Calculated properties

formula  space group  theory  remark  result
Ti4C2AsP  P-6m2  HISS  -  density of states within about 0.2 eV of the Fermi level 0.462 states/eV per atom
Ag1 Ba1 Br1 I2  C2  DFT (r2SCAN)  doubtful  hole mass (harmonic mean over directions) 0.888 m_e